Task: estimate the r²SCAN+SOC result for tetragonal Mo2RhPt (P4/mmm).
Answer: electronic DOS in a window of about ±0.4 eV centered on the Fermi energy 0.685 states/eV per atom

Task: estimate the BLYP result for trigonal Ru2Co5Cu5 (P3m1).
Answer: electronic DOS in a window of about ±0.4 eV centered on the Fermi energy 0.895 states/eV per atom, spin polarization P close to the Fermi level -20.55 % and largest on-site spin moment 1.594 μ_B

Q: What does WC give for Va_Pd (q = 0) in hexagonal Sc3Pd2In3 (P-62m) (supercell of 24 atoms)?
A: The electronic DOS in a window of about ±0.4 eV centered on the Fermi energy is 0.661 states/eV per atom.

Task: estimate the SCAN+rVV10 result for Ga_i (q = 0) in monoclinic Au3GaAl2 (P21/m) (supercell of 24 atoms).
Answer: electronic DOS in a window of about ±0.4 eV centered on the Fermi energy 0.214 states/eV per atom

Q: What does r²SCAN+rVV10 give for La_Ga (q = 0) in tetragonal La5Ga2Sn (I4/mcm) (supercell of 32 atoms)?
A: The electronic DOS in a window of about ±0.4 eV centered on the Fermi energy is 0.941 states/eV per atom.

Task: estimate the r2SCAN result for Sn_Ta in tetragonal TaW2Mo3 (P4/mmm) (1/4 substitution).
Answer: electronic DOS in a window of about ±0.4 eV centered on the Fermi energy 0.517 states/eV per atom

Task: estimate the HSEsol result for cubic Zr4Ru7Si6 (Im-3m).
Answer: electronic DOS in a window of about ±0.4 eV centered on the Fermi energy 0.323 states/eV per atom

Task: estimate the r²SCAN+rVV10+SOC result for Va_B (q = 0) in trigonal La3Rh9B2Ge (P-3m1) (supercell of 30 atoms).
Answer: electronic DOS in a window of about ±0.4 eV centered on the Fermi energy 0.705 states/eV per atom